Simulation summary

DFT (r2SCAN) gives Co2PtPdSi2 (space group P4mm) (+2.25% [110] uniaxial strain, lateral dimensions fixed) a minimum optical phonon frequency ω_min at the Γ point (imaginary modes negative) of 80.64 cm-1.
DFT (r2SCAN) predicts that MnCuN (space group P4/nmm) (pressurized to 12 GPa) has a minimum optical phonon frequency ω_min at the Γ point (imaginary modes negative) of 123.2 cm-1.
r2SCAN+D3(BJ) gives HfSSe (space group P3m1) (pressurized to 0.5 GPa) a minimum optical phonon frequency ω_min at the Γ point (imaginary modes negative) of 20.05 cm-1.
PET-OMat-S (machine-learned potential) predicts that V4SiSe8 (space group F-43m) has a minimum optical phonon frequency ω_min at the Γ point (imaginary modes negative) of 79.41 cm-1.
PET-MAD-S 1.6 (machine-learned potential) gives PbGe3Si (space group Imm2) (-3% uniaxial strain along [010]) a minimum optical phonon frequency ω_min at the Γ point (imaginary modes negative) of 31.65 cm-1.
PET-OMat-S+D3(BJ) (machine-learned potential) predicts that NaSnSb (space group R3m) has a minimum optical phonon frequency ω_min at the Γ point (imaginary modes negative) of 110.4 cm-1.
SevenNet-0 (machine-learned potential) predicts that Ta5MoCN5 (space group P3m1) has a minimum optical phonon frequency ω_min at the Γ point (imaginary modes negative) of 46.01 cm-1.
rVV10 gives YClBr2 (space group C2/m) ((001) plane strained biaxially by +2.25%) a minimum optical phonon frequency ω_min at the Γ point (imaginary modes negative) of 37.75 cm-1.
DFT (PBEsol) gives Hf8CuRuRh2 (space group I4/mmm) a minimum optical phonon frequency ω_min at the Γ point (imaginary modes negative) of 56.66 cm-1.
PET-OMat-S (machine-learned potential) predicts that GaAl3PAs3 (space group Cm) has a minimum optical phonon frequency ω_min at the Γ point (imaginary modes negative) of 65.85 cm-1.
PET-OMat-S (machine-learned potential) gives MgHfZrAg (space group P4mm) a minimum optical phonon frequency ω_min at the Γ point (imaginary modes negative) of 90.49 cm-1.
SevenNet-0+D3(BJ) (machine-learned potential) gives cubic perovskite CsCdCl3 ((001) plane strained biaxially by +3%) a minimum optical phonon frequency ω_min at the Γ point (imaginary modes negative) of 29.35 cm-1.
hybrid DFT (HSE06) gives CaMg2P2O8 (space group P-3) a minimum optical phonon frequency ω_min at the Γ point (imaginary modes negative) of 100.3 cm-1.
r2SCAN+D3(BJ) gives KB3S5 (space group P1) a minimum optical phonon frequency ω_min at the Γ point (imaginary modes negative) of 76.58 cm-1, an average ε_∞ of 4.176 and a zero-frequency electronic refractive index (directional average) of 2.043.
DFT (PBEsol) gives MoSi2C3 (space group Imm2) a minimum optical phonon frequency ω_min at the Γ point (imaginary modes negative) of 175.8 cm-1.
MACE-MPA-0+D3(BJ) (machine-learned potential) gives K2PtSb2 (space group Cmcm) a minimum optical phonon frequency ω_min at the Γ point (imaginary modes negative) of 37.29 cm-1.
HSEsol gives CsLiMnTe2 (space group I-4m2) (-1.6% biaxial strain in the (001) plane) (remark: not the ground state) a minimum optical phonon frequency ω_min at the Γ point (imaginary modes negative) of 53.07 cm-1.
hybrid DFT (HSE06) predicts that Cd3ZnSeTe3 (space group R3m) (-2.25% biaxial strain parallel to (10-10), zero out-of-plane strain) has a minimum optical phonon frequency ω_min at the Γ point (imaginary modes negative) of 22.76 cm-1.
rVV10 predicts that As2OS2 (space group Cmc2_1) has a minimum optical phonon frequency ω_min at the Γ point (imaginary modes negative) of 50.09 cm-1.
MACE-MPA-0 (machine-learned potential) predicts that YSc5AlN7 (space group R3m) (-1% uniaxial strain parallel to [1-100]) has a minimum optical phonon frequency ω_min at the Γ point (imaginary modes negative) of 85.29 cm-1.
PET-OMat-S (machine-learned potential) gives La2InTe (space group P4/mmm) a minimum optical phonon frequency ω_min at the Γ point (imaginary modes negative) of 43.18 cm-1.
DFT (r2SCAN) predicts that HgGa4Bi4Se (space group R3m) has a minimum optical phonon frequency ω_min at the Γ point (imaginary modes negative) of 19.35 cm-1.
DFT (PBEsol) gives Gd3GaO (space group Pm-3m) (-1.2% uniaxial strain parallel to [001]) (remark: not the ground state) a minimum optical phonon frequency ω_min at the Γ point (imaginary modes negative) of 95.27 cm-1.
DFT (r2SCAN) predicts that chalcopyrite MgSiAs2 has a minimum optical phonon frequency ω_min at the Γ point (imaginary modes negative) of 85.84 cm-1, an average lattice thermal conductivity at 300 K of 21.07 W/(m·K), a κ_L (⊥ c, 300 K) of 21.01 W/(m·K), a lattice contribution to the c-axis thermal conductivity at 300 K of 21.19 W/(m·K) and an orientation-averaged phonon thermal conductivity at 300 K for isotopically pure material of 21.32 W/(m·K).
DFT (PBEsol) predicts that FeAuF6 (space group R-3) ((10-10) plane strained biaxially by +0.8%) has a minimum optical phonon frequency ω_min at the Γ point (imaginary modes negative) of 66.65 cm-1.
PET-OMat-S (machine-learned potential) predicts that wurtz-stannite Cu2CdSiSe4 (-1% uniaxial strain parallel to [100]) has a minimum optical phonon frequency ω_min at the Γ point (imaginary modes negative) of 32.32 cm-1.
DFT (PBEsol) gives Ti4Fe (space group I4/m) (at 6 GPa) a minimum optical phonon frequency ω_min at the Γ point (imaginary modes negative) of 107.1 cm-1.
r2SCAN+D3(BJ) gives PoCl (space group C2/m) (+2.25% biaxial strain in the (001) plane, other dimensions held) a minimum optical phonon frequency ω_min at the Γ point (imaginary modes negative) of 30.65 cm-1.
HSE12 gives ZrMo2SiC4 (space group P3m1) a minimum optical phonon frequency ω_min at the Γ point (imaginary modes negative) of 84.77 cm-1.
PET-OMat-S (machine-learned potential) predicts that ZnCrF6 (space group R-3) has a minimum optical phonon frequency ω_min at the Γ point (imaginary modes negative) of 101.8 cm-1.
rVV10 predicts that HfTiSe2Te2 (space group P3m1) has a minimum optical phonon frequency ω_min at the Γ point (imaginary modes negative) of 22.22 cm-1.
DFT (PBEsol) predicts that SrAuZnSi2 (space group I-4m2) has a minimum optical phonon frequency ω_min at the Γ point (imaginary modes negative) of 61.68 cm-1, a ρ_ph(300 K) in the ab plane of 14.44 μΩ·cm, a phonon-limited electrical resistivity ρ_c at 300 K of 18.44 μΩ·cm, a λ of 0.316 and an electronic mean free path at T = 300 K of 12.54 nm.